Simulation summary

Q: What does HISS give for an O vacancy holding one H in amorphous In-Mg oxide (In:Mg = 5:1) (mean over sites, Fermi level at the conduction band minimum, against ½O2 and ½H2) (remark: a learned potential made the glass; not checked against measurements; only 6 of 12 sites gave a value; some of its traps are shallow in r2SCAN, and may ionise in a larger cell)?
A: The formation energy (charge -1) is 4.88 eV.

Q: What does HISS give for a near-interface O_i at the GaN(0001)/Al2O3 interface (3.8 Å into the amorphous Al2O3 from interface 1, the Ga face, (0001), of GaN against Al2O3, bonded to 2 Al + 1 O at charge 0, bonded to 3 Al at charge -2, Fermi level at the VBM of GaN, against O2 molecules) (remark: one site in one model; not checked against measurements)?
A: The formation energy (charge 0) is 0.62 eV, the formation energy (charge -1) is 2.38 eV and the formation energy (charge -2) is 3.47 eV.

Q: What does r2SCAN meta-GGA give for a missing As atom near the interface of Al2O3 on In0.5Ga0.5As(001) terminated by cations (4.9 Å into the In0.5Ga0.5As from interface 1, the upper cation-terminated (001) face of In0.5Ga0.5As against Al2O3, at a site bonded to 2 Ga + 2 In, Fermi level at the VBM of In0.5Ga0.5As, against grey As) (remark: one site in one model; not checked against measurements)?
A: The formation energy (charge -1) is 3.37 eV.

Q: What does HISS give for interstitial hydrogen near the 4H-SiC(0001)/Al2O3 interface (0.4 Å into the amorphous Al2O3 from interface 2, the C face, (000-1), of 4H-SiC against Al2O3, bonded to 1 C at charge +1, bonded to 1 C at charge -1, Fermi level at the VBM of 4H-SiC, against H2 molecules) (remark: one site in one model; the H stays a proton, with its electrons on the stack's own atoms; not checked against measurements)?
A: The formation energy (charge 0) is 1.03 eV.